| Formula | Symmetry | System | Theory | Remark | Substitution energy [eV] |
|---|---|---|---|---|---|
| Sr₂GeAsSb | P1̄ | Ga incorporated on the Ge sublattice, 1 out of 6 | SG4 | doubtful: it includes the strain energy of another functional's geometry | -0.22 |
| TiS₃ | P2₁/m | Al incorporated on the Ti sublattice, 1 out of 8 | HSE06+D3(BJ) | - | 3.18 |